Calculations on NaCrCl3 (space group I4/mcm) with r2SCAN+U+rVV10 yield a maximum atomic magnetic moment μ_max of 3.39 μ_B, a magnetization of 0.00 T and a FM stabilisation energy against the most favourable competing order of -57.8 meV per magnetic atom.
Calculations on PbSbO2I (space group P4/mmm) with r2SCAN yield a volume of 21.6 Å³ per atom.
With r2SCAN, we obtain for Ta2Ni9Zn (space group P4/mmm, no. 123) a formation energy per atom of -0.28 eV atom⁻¹.
Calculations on quaternary Heusler CrFeCoGa (space group F-43m, no. 216) with r2SCAN yield a volume of 12.0 Å³ per atom.